monoclinic hafnium dioxide (space group P2_1/c, No. 14), interstitial Cu next to a La dopant on a Hf site, global-minimum configuration found for each charge state by DD-r2SCAN (remark: not checked against measurements) → relaxation volume for q = +2, EF at the VBM 22.0 Å^3, relaxation volume (charge state +2, electron reservoir at the CBM) 24.5 Å^3, gradient of formation energy against tensile biaxial strain, (001) plane, charge +2, p-type limit (EF at VBM) -397 meV/%, strain coefficient of the formation energy for uniaxial stress along [100], tension positive, charge state q = +2, EF = VBM -150 meV/%
α-gallium(III) nitride, interstitial H next to a Sc dopant on a Ga site, global-minimum configuration found for each charge state by r²SCAN (remark: not checked against measurements) → relaxation volume for q = -1, EF at the VBM 8.9 Å^3, relaxation volume (charge state -1, electron reservoir at the CBM) 3.2 Å^3, gradient of formation energy against tensile biaxial strain, (001) plane, charge -1, p-type limit (EF at VBM) -130 meV/%, strain sensitivity of the defect formation energy under [100] uniaxial tensile stress, signed minimum over orientations (q = -1, Fermi level at VBM) -47 meV/%, max ∂E_form/∂ε for [100] uniaxial stress, tension positive, maximum taken over orientations, charge state q = -1, εF = VBM -38 meV/%
alpha-aluminium oxide, O interstitial next to a Hf dopant on an Al site, global-minimum configuration found for each charge state by HSE (remark: not checked against measurements) → relaxation volume for q = +2, EF at the VBM 20.0 Å^3, relaxation volume (charge state +2, electron reservoir at the CBM) 36.5 Å^3
4H-carborundum, Si on the C site next to an As dopant on a Si site, global-minimum configuration found for each charge state by HSE (remark: not checked against measurements) → relaxation volume for q = -1, EF at the VBM 20.3 Å^3, relaxation volume (charge state -1, electron reservoir at the CBM) 19.9 Å^3, gradient of formation energy against tensile biaxial strain, (001) plane, charge -1, p-type limit (EF at VBM) -425 meV/%, strain sensitivity of the defect formation energy under [100] uniaxial tensile stress, signed minimum over orientations (q = -1, Fermi level at VBM) -245 meV/%, max ∂E_form/∂ε for [100] uniaxial stress, tension positive, maximum taken over orientations, charge state q = -1, εF = VBM -129 meV/%